Calculated properties

Crystal, Space group, System, Theory, Remark, Isotropic hyperfine interaction parameter for tantalum-181 [MHz]
gallium(III) arsenide, -, "Ta_Ga, charge 0, spin 1, about Td symmetry, nucleus: Ta with 4 As at 2.52 Å, part of the defect and with the most spin", PBEsol on HSE06 geometries, "transition-metal guests' couplings missed their lab check; much of the isotropic part may be the PAW potential's error; the PAW potential made test molecules' isotropic parts too large; the orbital term is left out, and may be large; the isotropic part lacks core polarization", -57.5
HfZrO4, Pc, "Ta on Hf's site, polar orthorhombic phase, Hf and Zr in alternate (001) planes, charge -2, spin 1/2, about C1 symmetry, nucleus: Ta with 6 O at 2.06 to 2.36 Å, part of the defect and with the most spin", DD-PBE0 on HSE06 geometries, "transition-metal guests' couplings missed their lab check; this charge is never the stable one; much of the isotropic part may be the PAW potential's error; the PAW potential made test molecules' isotropic parts too large; the orbital term is left out, and may be large; the isotropic part lacks core polarization", -258